Within WC, tetragonal potassium beryllium arsenide (KBe₄As₃) (space group P4/mmm) is found to have a theoretical widest gap near the Fermi level of 0.545 eV and a theoretical gap between filled and empty levels of 0.545 eV.